First-principles data

formula  space group  functional  formation energy [eV atom⁻¹]
Mg3SbAs  R-3  r2SCAN  -0.58